Simulation summary

At the r²SCAN level, F in an interstitial position in CoSi (P213) (remark: it's magnetic in only some functionals) shows a relaxation volume in a 216-site supercell of 16.1 Å³, a shortest defect–Si distance of 1.68 angstrom and a net atomic charge of the F defect atom from Bader analysis of -0.95 e.
At the r²SCAN level, O in an interstitial position in wurtzite AlN (global-minimum configuration found for each charge state) (remark: the same atoms are lower as another defect; not checked against measurements) shows a relaxation volume of the defect with charge +1, electron chemical potential at the VBM of 10.8 Å³, a V_rel (q = +1, E_F = CBM) of 17.6 Å³, a gradient of formation energy against tensile biaxial strain, (001) plane, charge +1, p-type limit (E_F at VBM) of -136 meV/%, a rate of change of the formation energy with uniaxial-stress tensile strain along [100], q = +1, Fermi energy at the valence band edge, lowest value over orientations of -72 meV/% and an upper limit over orientations of the formation energy vs. tensile strain slope, uniaxial stress along [100], charge +1, Fermi energy at the valence band edge of -2 meV/%.
At the HSE level, N on Si's site next to interstitial O in diamond cubic Si (Fd-3m) (in its lowest form at each charge) shows a relaxation volume of the defect with charge -1, electron chemical potential at the VBM of -10.2 Å³, a V_rel (q = -1, E_F = CBM) of -7.3 Å³, a biaxial strain coefficient of the defect formation energy ((001) plane, tensile positive), lowest value over all orientations, charge state -1, Fermi energy at the valence-band edge of 72 meV/%, an upper bound over defect orientations of the formation energy change per unit tensile biaxial strain in the (001) plane, charge -1, Fermi level at VBM of 89 meV/%, a rate of change of the formation energy with uniaxial-stress tensile strain along [110], q = -1, Fermi energy at the valence band edge, lowest value over orientations of -94 meV/% and an upper limit over orientations of the formation energy vs. tensile strain slope, uniaxial stress along [110], charge -1, Fermi energy at the valence band edge of 163 meV/%.
According to GGA-PBEsol, Ru in an interstitial position in 4H-SiC (at the lowest point of the migration energy curve) (remark: a rival form or path lies close; not checked against measurements) has a relaxation volume of the defect with charge +2, electron chemical potential at the VBM of 11.2 Å³ and a V_rel (q = +2, E_F = CBM) of 11.6 Å³.